DFT results

Compound & Space group & Case & Theory & Remark & Result & experiment \\
\hline
ordered Ge$_{2.5}$Si$_{0.5}$N$_{4}$ & R$\bar{3}$m, #166 & ε_[1$\bar{1}$00] = -1.2%, uniaxial & LDA & doubtful & hole effective mass m$_{h}$* harmonically averaged over directions 0.776 m₀ & - \\
sodium tantalate & R$\bar{3}$, #148 & - & GLLB-SC & doubtful & hole effective mass m$_{h}$* harmonically averaged over directions 2.736 m₀ & - \\
ordered Hf$_{0.25}$Ti$_{0.75}$O$_{2}$ & Cm, #8 & - & PBEsol & - & hole effective mass m$_{h}$* harmonically averaged over directions 3.089 m₀ & - \\
ordered Hf$_{0.5}$Ti$_{0.5}$Se$_{2}$ & Pc, #7 & - & LDA & doubtful: the gap is so narrow that the bands may be inverted & hole effective mass m$_{h}$* harmonically averaged over directions 0.815 m₀ & - \\
ordered Cd$_{0.2}$Mg$_{0.8}$S & R3m, #160 & - & PBEsol & - & hole effective mass m$_{h}$* harmonically averaged over directions 0.598 m₀ & - \\
Bi$_{4}$OSe$_{4}$Te & Cm, #8 & - & r2SCAN+rVV10 & - & hole effective mass m$_{h}$* harmonically averaged over directions 0.278 m₀ & - \\
MgCl2 & P42/mnm & - & SCAN & - & hole effective mass m$_{h}$* harmonically averaged over directions 1.458 m₀ & - \\
hexagonal boron nitride & - & - & rev-vdW-DF2 & doubtful & hole effective mass m$_{h}$* harmonically averaged over directions 0.945 m₀ & - \\
CsRbPdBr5F & Imm2 & - & LDA & doubtful & hole effective mass m$_{h}$* harmonically averaged over directions 1.083 m₀ & - \\
Na$_{5}$Sb$_{5}$P$_{6}$H$_{2}$ & Cm, #8 & - & PBE & - & hole effective mass m$_{h}$* harmonically averaged over directions 0.728 m₀ & - \\
LaYAl$_{2}$O$_{6}$ & P4/mmm, #123 & +1.5% shear, axes [110] and [001] & vdW-DF-cx & - & hole effective mass m$_{h}$* harmonically averaged over directions 0.845 m₀ & - \\
ordered Ge$_{0.5}$Si$_{0.5}$O$_{2}$ & C222$_{1}$, #20 & ε_[001] = -1%, uniaxial & PBEsol & - & hole effective mass m$_{h}$* harmonically averaged over directions 2.562 m₀; strain energy 0.351 meV atom⁻¹; uniaxial tensile stress (negative in compression) -0.407 GPa & - \\
rhombohedral InGaAl₂O₆ & R3, No. 146 & +1.5% uniaxial strain along [11-20] & LDA & doubtful & hole effective mass m$_{h}$* harmonically averaged over directions 1.639 m₀ & - \\
ordered Ge$_{1.5}$Si$_{1.5}$N$_{4}$ & R3, #146 & - & optB88-vdW & doubtful & hole effective mass m$_{h}$* harmonically averaged over directions 1.512 m₀ & - \\
Ba$_{3}$ZrTi$_{2}$O$_{9}$ & Amm2, #38 & +2% biaxial strain parallel to (001), zero out-of-plane strain & r2SCAN+D3(BJ)-ATM & doubtful & hole effective mass m$_{h}$* harmonically averaged over directions 1.505 m₀ & - \\
ordered W$_{0.5}$Mo$_{0.5}$Te$_{2}$ & P$\bar{6}$m2, #187 & - & LDA+SOC & - & hole effective mass m$_{h}$* harmonically averaged over directions 0.401 m₀ & - \\
HgZn$_{3}$S$_{3}$Se & P3m1, #156 & - & mBJ & - & hole effective mass m$_{h}$* harmonically averaged over directions 0.641 m₀ & - \\
pyrochlore indium germanate & - & - & GLLB-SC & doubtful & hole effective mass m$_{h}$* harmonically averaged over directions 1.901 m₀ & - \\
HgZn4S3Se2 & Cm & +2% biaxial strain in the (0001) plane & PBEsol & doubtful: the gap is so narrow that the bands may be inverted & hole effective mass m$_{h}$* harmonically averaged over directions 0.180 m₀ & - \\
Al2GeSiO7 & Cm & - & WC & doubtful & hole effective mass m$_{h}$* harmonically averaged over directions 1.880 m₀ & - \\
K$_{2}$CuSb & Cmcm, #63 & - & PBE & - & hole effective mass m$_{h}$* harmonically averaged over directions 1.305 m₀ & - \\
BaMgTe2O7 & Ama2 & +3% uniaxial strain along [100] & PBE & doubtful & hole effective mass m$_{h}$* harmonically averaged over directions 2.157 m₀ & - \\
trigonal Te & P3121 & +1% biaxial strain in the (0001) plane & WC & doubtful: the gap is so narrow that the bands may be inverted & hole effective mass m$_{h}$* harmonically averaged over directions 0.117 m₀ & unstrained Te (P3121): hole mass 0.19 m_e \\
Ag5Ti2F13 & C2/m & - & RPBE & doubtful & hole effective mass m$_{h}$* harmonically averaged over directions 3.972 m₀ & - \\